Computed values

Formula, Space group, System, Method, D(E) averaged from about 0.2 eV below to about 0.2 eV above EF [states/eV per atom], max. atomic spin moment ms [μ_B], Maximum absolute local orbital moment [μ_B]
CoCd, P6/mmm, spins parallel, PBEsol+SOC, 0.767, 1.382, 0.084